Calculated properties

Formula & Space group & Case & Functional & Remark & Result \\
\hline
MnCoB2 & Pmc21 & (010) surface, 4.0 Å film & r²SCAN & doubtful & spin polarisation near the Fermi level -5.65 % \\
Ir$_8$Pd(001) & I4/mmm, #139 & slab thickness = 3.8 Å & PET-MAD-S 1.6 (machine-learned potential) & - & surface energy 2.81 J/m2 \\
MgPbSSe(11-20) & P-6m2, #187 & slab thickness = 8.0 Å & SCAN & - & ionization potential 5.41 eV \\
Mn2Fe3Pd3Ni2 & P4mm & - & PBEsol & not the ground state & volume 12.7 Å³/atom \\
NiCu$_5$Al$_4$ & P3m1, #156 & - & PBEsol & - & density of states within about 0.4 eV of the Fermi level 0.501 states/eV per atom; shear modulus (Hill average) 45.81 GPa; Young's modulus (Hill average) 122.1 GPa; elastic constant C11 196.7 GPa; elastic constant C12 101.6 GPa; elastic constant C13 74.31 GPa \\
Ag$_2$CuAl$_2$ & Imm2, #44 & - & r²SCAN+SOC & - & density of states within about 0.4 eV of the Fermi level 0.293 states/eV per atom \\
Hf$_2$Zr$_2$SnS$_{10}$ & C2/m, #12 & 2D form, 2-layer-thick film & TM & - & calculated band gap 1.07 eV \\
YB$_2$C(100) & Pbam, #55 & slab thickness = 6.7 Å & PBEsol & - & density of states within about 0.2 eV of the Fermi level 0.224 states/eV per atom \\
AsP$_5$ & Cm, #8 & - & rev-vdW-DF2 & doubtful: the gap is so narrow that the bands may be inverted & hole mass (harmonic mean over directions) 0.423 m_e \\
TaNb$_5$C$_6$ & P-3m1, #164 & P substitutional on C (site 3 of 3), 1 out of 24 & PBEsol & - & density of states within about 0.4 eV of the Fermi level 0.334 states/eV per atom \\
Sr$_2$PdCuAs$_2$ & P-6m2, #187 & - & r²SCAN+rVV10 & - & formation energy -1.02 eV/atom \\
ScPtAgZn & - & (110) thin film, around 9 angstroms thick, outermost silver swapped out for gold & BEEF-vdW & doubtful & density of states within about 0.2 eV of the Fermi level 0.500 states/eV per atom \\